Computed values

crystal & space group & system & method & remark & surface energy per unit area [J/m²] \\
\hline
Nb2S & Fmm2 & (021) surface & r2SCAN+D4 & - & 2.03 \\
FeNi2Rh & P4/mmm, no. 123 & (221) slab & DFT (r2SCAN) & - & 2.40 \\
Ta4PtC3 & P63/mmc, no. 194 & (10-12) slab & DFT (r2SCAN) & - & 2.50 \\
Li13InNb14O28 & P-3, no. 147 & (0001) slab & DFT (r2SCAN) & may be polar & 0.58 \\
Hf19C16As4 & P-3m1 & (0001) surface & r2SCAN+rVV10 & - & 0.31 \\
RaTaO3 & Pm-3m, no. 221 & (100) slab & DFT (r2SCAN) & - & 1.26 \\
Cs2Cu4ScReTe4Se4 & C2, no. 5 & (111) slab & DFT (r2SCAN) & - & 0.24 \\
Zr4SiCN4 & R3m, no. 160 & (01-12) slab & DFT (r2SCAN) & - & 2.19 \\
Zr2TaSn2C2 & P-3m1 & (0001) surface & DFT (r2SCAN) & - & 0.66 \\
Sc5HfN5 & C2/m, no. 12 & (010) slab & r2SCAN+rVV10 & - & 1.60 \\
Cs2(N3)Br & I4/mmm, no. 139 & (112) slab & r2SCAN+rVV10 & - & 0.24 \\
V2MnB2 & P4/mbm & (111) surface, no spin & DFT (r2SCAN) & - & 3.89 \\